Simulation summary

| formula | symmetry | theory | effective mass of electrons [m_e] |
|---|---|---|---|
| Ba2BeH6 | P-3m1 | DFT (r2SCAN) | 0.47 |